First-principles data

[HSE06@PBE] Sn2SSe [Pmn21], (100) surface, 6.2 Å film: electron affinity = 4.1 eV
[rSCAN] orthorhombic boron nitride (BN) [Fmm2], two-dimensional structure, 2L: electron affinity = 1.4 eV; vs experimental value: BN (cubic, F-43m): electron affinity = -0.3 eV
[PBEsol] monoclinic PdCoTe₄ [P2/m], neutral V_Co center, relative to the pure elements, supercell of 24 atoms (remark: doubtful: it includes the strain energy of another functional's geometry): formation energy = 0.7 eV
[HSEsol] orthorhombic GaIn₂Sc₂Y₂N₇ [Imm2]: calculated band gap = 2.3 eV
[r²SCAN] orthorhombic titanium(IV) oxide (TiO₂) [Pnma], (010) facet, 7.5 Å slab (remark: doubtful: it includes the strain energy of another functional's geometry): surface energy = 0.5 J/m2; vs experimental value: TiO2 (rutile, P42/mnm): mean surface energy = 2.2 J/m² (calorimetry)
[PBE] stishovite (silicon(IV) oxide), (110) facet, 11.9 Å slab (remark: doubtful: it includes the strain energy of another functional's geometry): surface energy = 1.1 J/m2; vs experimental value: SiO2 (phase not stated): mean surface energy = 0.307 J/m² (silica)
[PBEsol] epsilon-SnAg₃ [Pmmn], (100) facet, 9.5 Å slab: mean distance to the nearest neighbour = 2.902 Å, distance between the film's outermost nuclei = 7.288 Å, shortest distance between two atoms = 2.881 Å
[PBEsol] Y3ScO6 [P3m1], F substituting for O (next to 4 Y), 1 in 18: lattice constant a = 3.593 Å, lattice constant c = 11.36 Å, mean distance from the doped site to its 4 nearest neighbours = 2.319 Å, change in volume per atom = 0.652 %
[r²SCAN] rhombohedral TaZrSi₂ [R-3m], Hf_Zr center, site fraction 1/7: density of states within about 0.4 eV of the Fermi level = 0.477 states/eV per atom
[HSE06@PBE] rock-salt CaSe [Fm-3m], (001) surface, 14.7 Å film: ionization energy = 5.3 eV
[PBE] Ta2AsP [Imm2], Si substituting for P, under -1% of biaxial strain in the (001) plane ({001} on the underlying tetragonal axes), 11.1% Si: lattice constant a = 3.346 Å, lattice constant b = 3.386 Å, lattice constant c = 11.72 Å, mean distance from the doped site to its 6 nearest neighbours = 2.571 Å, change in volume per atom = 0.102 %
[PBEsol] CuAu-ordered In₀.₅Al₀.₅As [P-4m2], at a (001) biaxial strain of -2.4%: lattice constant a = 4.058 Å, lattice constant c = 6.025 Å
[PBE] hexagonal Nb₄C₂PS [P-6m2], (11-20) facet, 8.3 Å slab: work function = 4.1 eV
[PBE] β-Ge3N4 [P63/m], (0001) surface, 4.7 Å film: mean distance to the nearest neighbour = 1.816 Å, distance between the film's outermost nuclei = 3.854 Å, shortest distance between two atoms = 1.762 Å
[PBE] TaNbO5 [Pm], Ru substituting for Ta, under +2.4% of biaxial strain in the (001) plane (on the ordered crystal's own axes), 1 in 4 (remark: doubtful: it includes the strain energy of another functional's geometry): substitution energy = 7.8 eV
[PBE] Al2AsBi [R3m], (11-20) surface, 4.3 Å film: electron affinity = 3.5 eV